First-principles data

Task: estimate the DFT (r2SCAN) result for KBaI3 [P4/mbm].
Answer: density 3.366 g cm⁻³, mean nearest-neighbor separation 3.485 Å, a-axis length 9.068 Å, lattice parameter c 6.685 Å and average Ba-site bond length (6 nearest neighbors) 3.389 Å